DFT results

Calculations on Fe5GaAl4 (P4/mmm) with PBEsol yield a density of states within about 0.2 eV of the Fermi energy of 1.085 states/eV per atom, a spin polarization ratio near the Fermi energy of -72.42 %, a maximum spin magnetic moment on a single atom of 0.802 μB, an E_MAE (easy axis > 0) of 0.000 meV/atom, a MAE per unit volume (positive for easy-axis anisotropy) of 0.003 MJ/m³ and an orbital magnetic moment μL of the most magnetic species of 0.042 μB.

Calculations on 1T-niobium ditelluride (P-3m1, No. 164) (-2.4% uniaxial deformation along [11-20], cell otherwise fixed) with optB88-vdW yield a density of states within about 0.2 eV of the Fermi energy of 0.693 states/eV per atom, a mean Fermi speed of 4.146 10⁵ m/s, a strain energy per atom of 5.143 meV/atom and an applied uniaxial stress (σ > 0 for tension) of -2.474 GPa.

Calculations on neptunium monophosphide (NpP) (P63/mmc, No. 194) with LDA+U yield a density of states within about 0.2 eV of the Fermi energy of 2.569 states/eV per atom, a mean Fermi speed of 0.973 10⁵ m/s, a spin polarization ratio near the Fermi energy of 74.14 % and a maximum spin magnetic moment on a single atom of 3.460 μB. As measured, NpP (NaCl type, Fm-3m) has an ordered moment of 1.8 μB (for Np, smaller of two moments in 3+3- structure).

Calculations on ZrNi2Sn (P63/mmc, No. 194) (with the lattice vectors of ZrNi2Ge) with vdW-DF-cx yield a density of states within about 0.2 eV of the Fermi energy of 0.724 states/eV per atom.

Calculations on Y4AuZn (P4/mmm, No. 123) with r²SCAN yield a density of states within about 0.2 eV of the Fermi energy of 1.281 states/eV per atom.

Calculations on Ge2SnTe4 (C2/m, No. 12) (-2.4% (001) biaxial strain, out-of-plane dimension fixed) with PBEsol yield a density of states within about 0.2 eV of the Fermi energy of 0.342 states/eV per atom, a strain energy per atom of 10.55 meV/atom and a mean in-plane stress (negative in compression) of -2.503 GPa.

Calculations on La2Cu2AlInGa4 (Pmm2, No. 25) (under biaxial strain of +1.5% in the (100) plane) with WC+SOC yield a density of states within about 0.2 eV of the Fermi energy of 0.295 states/eV per atom.

Calculations on Zr5Al2B3 (R-3m, No. 166) (with the lattice vectors of Zr5Al2C3) with r²SCAN yield a density of states within about 0.2 eV of the Fermi energy of 0.704 states/eV per atom.

With HSE06, we obtain for SrMgAg2In2 (P-3m1, No. 164) (+1% (0001) biaxial strain, out-of-plane dimension fixed) a density of states within about 0.2 eV of the Fermi energy of 0.375 states/eV per atom and a mean in-plane stress (negative in compression) of 1.363 GPa.

With LDA, we obtain for Co3Cu3Al2 (Amm2, No. 38) (under biaxial strain of +1.5% in the (001) plane) a density of states within about 0.2 eV of the Fermi energy of 0.929 states/eV per atom, a spin polarization ratio near the Fermi energy of -52.36 % and a maximum spin magnetic moment on a single atom of 0.988 μB.

With HISS, we obtain for Ni2Cu3 (Immm, No. 71) (remark: doubtful: the cell isn't fully relaxed) a density of states within about 0.2 eV of the Fermi energy of 0.227 states/eV per atom, a spin polarization ratio near the Fermi energy of -8.26 % and a maximum spin magnetic moment on a single atom of 0.968 μB.

Calculations on Fe3Ni5 (P4/mmm, No. 123) (external pressure of 9 GPa) with PBEsol yield a density of states within about 0.2 eV of the Fermi energy of 0.798 states/eV per atom, a spin polarization ratio near the Fermi energy of -35.05 % and a maximum spin magnetic moment on a single atom of 2.426 μB.

With r²SCAN, we obtain for 4H-Ag (P63/mmc) (+1% uniaxial strain along [11-20]) a density of states within about 0.2 eV of the Fermi energy of 0.264 states/eV per atom, a mean Fermi speed of 14.38 10⁵ m/s, a strain energy per atom of 0.025 meV/atom and an applied uniaxial stress (σ > 0 for tension) of 0.428 GPa.

Calculations on inverse Heusler Ti2FeGa (F-43m, No. 216) ([111] axis strained uniaxially by -1.2%) with r²SCAN yield a density of states within about 0.2 eV of the Fermi energy of 1.613 states/eV per atom, a mean Fermi speed of 1.518 10⁵ m/s, a strain energy per atom of 0.675 meV/atom and an applied uniaxial stress (σ > 0 for tension) of -1.469 GPa.

With PBEsol, we obtain for MnCu4S5 (I-4, No. 82) (+2% (001) biaxial strain, out-of-plane dimension fixed) a density of states within about 0.2 eV of the Fermi energy of 0.493 states/eV per atom, a spin polarization ratio near the Fermi energy of 34.28 %, a maximum spin magnetic moment on a single atom of 1.743 μB and a mean in-plane stress (negative in compression) of 3.602 GPa.

With rev-vdW-DF2, we obtain for rock-salt tantalum carbide (Fm-3m, No. 225) (under biaxial strain of -2.4% in the (111) plane) a density of states within about 0.2 eV of the Fermi energy of 0.294 states/eV per atom, a mean Fermi speed of 10.01 10⁵ m/s, a strain energy per atom of 27.46 meV/atom and a mean in-plane stress (negative in compression) of -17.14 GPa.